## CuLiSb (F$\bar{4}$3m)
r2SCAN meta-GGA results
ΔE$_f$: -0.35 eV atom⁻¹